Compound	Space group	Functional	Electron effective mass for density of states calculations [m₀]	Conduction band effective density of states Nc at 300 K [cm^-3]	E(next same-spin CB) − E(lowest CB) [eV]	Hole density-of-states effective mass [m₀]	Valence-band effective DOS at 300 K [cm^-3]	ΔE to next VB (same spin) [eV]
CaAg2RuF8	P2/m	r2SCAN	23	2.8e+21	0.05	26	3.3e+21	0.06